{"compound": "amorphous Si51Al34Y15 oxide", "method": "HSE06", "remark": "a learned potential made the glass", "calculated bandgap with tail states [eV]": 5.554}
{"compound": "non-crystalline Si-Ta-La-O-N (cation ratio Si:Ta:La = 52:37:11, N/(N+O) = 0.26)", "method": "HSE06", "remark": "a learned potential made the glass", "calculated bandgap with tail states [eV]": 3.740}